At the r²SCAN+rVV10 level, the band of the rock of CH3 bonded to N (the 3rd highest in wavenumber of 3 such; 2 modes per cell) at the reacting site after the step O-H* + Mo(NtBu)2(NMe2)2 → O-Mo(NtBu)2(NMe2)* + HNMe2 on α-cristobalite SiO2(101) with 4.9 single silanols per nm² (1.6 nm² cell) (remark: the product may have lower forms) shows a share of the named motion in the band of 73 %.